crystal	symmetry	case	functional	remark	E_f [eV]
Hf5In	P4/mmm	neutral He interstitial, 24-atom cell, In-rich	DFT (r2SCAN)	-	2.41
magnesium manganese silicide MgMnSi	P4/nmm	neutral Mn vacancy (VMn), 24-atom supercell, referenced to the pure elements	DFT (LDA)	doubtful: it includes the strain energy of another functional's geometry	1.61
intermetallic TiNbAu	P4/nmm	neutral antisite Au on the Nb sublattice (AuNb), 24-atom supercell, referenced to the pure elements	r2SCAN+SOC	doubtful: it includes the strain energy of another functional's geometry	-0.41
Na2PdH4	I4/mmm	neutral O interstitial, 28-atom cell, from the pure elements	DFT (LDA)	doubtful: it includes the strain energy of another functional's geometry	-3.04